Computed values

* Bi2 O6 Te1 (P21/c): r²SCANh (remark: without LO-TO splitting) highest-frequency Γ mode without LO–TO splitting 818 cm-1
* PtTe5 (P2/m): r²SCAN+rVV10 shear modulus of elasticity 25 GPa, modulus of elasticity in tension 62 GPa
* Cu2 K2 Te5 (Cmcm): r²SCAN+rVV10 K0 28 GPa
* BiAl(BO3)2 (C2): HSE calculated direct gap Eg^dir 6.03 eV, calculated band-gap energy (incl. SOC) 5.18 eV